Calculated properties

Task: estimate the vdW-DF-C09 result for Hf3S5Te (space group P31m).
Answer: lowest optical phonon frequency at Γ (imaginary shown as negative) 56.95 cm⁻¹

Task: estimate the HSE06 result for tetragonal CsKSe (space group P4_2/mmc) (at the lattice parameters of CsKS).
Answer: lowest optical phonon frequency at Γ (imaginary shown as negative) 49.03 cm⁻¹

Task: estimate the PBEsol result for Ba2CuZn (space group R3m) (at 4.5 GPa).
Answer: lowest optical phonon frequency at Γ (imaginary shown as negative) 75.70 cm⁻¹

Q: What does PBEsol give for rhombohedral NaScAg2Cl6 (space group R3) ((0001) in-plane biaxial strain of -0.75%)?
A: The lowest optical phonon frequency at Γ (imaginary shown as negative) is 38.03 cm⁻¹, the orientationally averaged electronic relative permittivity ε_r,∞ is 3.909, the static refractive index n(0) averaged over directions is 1.977 and the double refraction (n_e − n_o) is -0.024.

Q: What does PBEsol give for tetragonal NiPtB2 (space group I-4m2) (P = 4.5 GPa)?
A: The lowest optical phonon frequency at Γ (imaginary shown as negative) is 151.9 cm⁻¹.

Q: What does PBEsol give for trigonal YSn2N3 (space group P-3m1)?
A: The lowest optical phonon frequency at Γ (imaginary shown as negative) is -484.8 cm⁻¹.

Q: What does PBEsol give for rhombohedral IGZO (InGaZnO4) (space group R3m) (P = 2.5 GPa)?
A: The lowest optical phonon frequency at Γ (imaginary shown as negative) is 86.08 cm⁻¹, the lattice thermal conductivity (κ_xx + κ_yy + κ_zz)/3 at 300 K is 22.32 W/(m K), the lattice contribution to the thermal conductivity normal to the c axis at 300 K is 25.09 W/(m K), the κ_L along the c axis at 300 K is 16.77 W/(m K) and the κ_l,avg (300 K, no isotope scattering) is 22.81 W/(m K).

Task: estimate the HSE06 result for Ga4BAs5 (space group I-4m2) (+1% uniaxial strain along [100]).
Answer: lowest optical phonon frequency at Γ (imaginary shown as negative) 65.38 cm⁻¹

Task: estimate the SevenNet-l3i5 (machine-learned potential) result for monoclinic CsTlK2I4 (space group P2/m).
Answer: lowest optical phonon frequency at Γ (imaginary shown as negative) 12.72 cm⁻¹

Q: What does PBEsol give for rhombohedral In2Al5As4P3 (space group R3m) ((0001) in-plane biaxial strain of -1%)?
A: The lowest optical phonon frequency at Γ (imaginary shown as negative) is 32.42 cm⁻¹.

Q: What does PBEsol give for orthorhombic Mo2Ru2CoIrSi6 (space group Fmm2) (applied [010]–[001] shear of +1.2%)?
A: The lowest optical phonon frequency at Γ (imaginary shown as negative) is 118.2 cm⁻¹.

Q: What does r2SCAN give for orthorhombic RbKAu2SeS (space group Amm2) ((001) in-plane biaxial strain of -0.5%)?
A: The lowest optical phonon frequency at Γ (imaginary shown as negative) is 29.33 cm⁻¹, the orientationally averaged electronic relative permittivity ε_r,∞ is 4.373 and the static refractive index n(0) averaged over directions is 2.091.